First-principles data

r2SCAN gives the Σ3 [1-10] asymmetric tilt CSL boundary joining the (771) and (113) planes in diamond-cubic silicon (remark: from thin grains and few k-points, so it can be tenths of an eV off; the two grains' band edges are offset, which narrows the gap) a highest occupied level relative to the bulk valence band maximum of 0.10 eV and an E_LUL − E_CBM,bulk of -0.04 eV.
r2SCAN predicts that the β-Ga₂O₃ (112) twin boundary (remark: from thin grains and few k-points, so it can be tenths of an eV off; the two grains' band edges are offset, which narrows the gap) has a highest occupied level relative to the bulk valence band maximum of 0.30 eV and an E_LUL − E_CBM,bulk of -0.15 eV.
PBEsol gives the Σ3 (111)[1-10] symmetric tilt grain boundary in rock-salt MgO (remark: from thin grains and few k-points, so it can be tenths of an eV off) a highest occupied level relative to the bulk valence band maximum of 0.33 eV and an E_LUL − E_CBM,bulk of 0.00 eV.
PBEsol gives monoclinic HfO₂ with a (121) twin boundary (remark: from thin grains and few k-points, so it can be tenths of an eV off) a highest occupied level relative to the bulk valence band maximum of 0.04 eV and an E_LUL − E_CBM,bulk of 0.06 eV.
PBEsol gives the Σ9 (111)/(-1-15)[1-10] asymmetric tilt grain boundary in diamond-cubic C (remark: from thin grains and few k-points, so it can be tenths of an eV off; the two grains' band edges are offset, which narrows the gap; the boundary was relaxed in a higher electronic state) a highest occupied level relative to the bulk valence band maximum of 0.32 eV and an E_LUL − E_CBM,bulk of -2.81 eV.
r2SCAN predicts that the Σ37 (610)[001] symmetric tilt grain boundary in diamond-cubic Ge (remark: from thin grains and few k-points, so it can be tenths of an eV off; may depend on the cell's size) has a highest occupied level relative to the bulk valence band maximum of -0.30 eV and an E_LUL − E_CBM,bulk of 0.00 eV.
r2SCAN predicts that monoclinic ZrO₂ with a (012) twin boundary (remark: from thin grains and few k-points, so it can be tenths of an eV off; the two grains' band edges are offset, which narrows the gap; a lower structure may exist; may depend on the cell's size) has a highest occupied level relative to the bulk valence band maximum of -0.10 eV and an E_LUL − E_CBM,bulk of -0.01 eV.
r2SCAN gives the (01-12) twin boundary in corundum Al2O3 (remark: from thin grains and few k-points, so it can be tenths of an eV off) a highest occupied level relative to the bulk valence band maximum of 0.05 eV and an E_LUL − E_CBM,bulk of -0.25 eV.
PBEsol predicts that the (111)[1-10] symmetric tilt grain boundary in rutile SnO2 (remark: from thin grains and few k-points, so it can be tenths of an eV off) has a highest occupied level relative to the bulk valence band maximum of -0.02 eV and an E_LUL − E_CBM,bulk of -0.07 eV.